First-principles data

compound, space group, case, functional, result
Pt3RhAl4, R3, -, DFT-LDA, enthalpy of formation -1.04 eV/atom
TiNbAlC, P-6m2, +1% biaxial strain in the (0001) plane, DFT (PBE), electronic density of states near the Fermi level (within about 0.2 eV) 0.356 states/eV per atom